First-principles data

[PBE+D4] Ga2Al2PAs3 (Cm), +2% uniaxial strain along [100]: average electron effective mass = 0.08 m0
[DFT (PBEsol)] Ti2LaKO6 (Amm2, No. 38), +1% axial strain in the [100] direction (remark: doubtful): average electron effective mass = 0.61 m0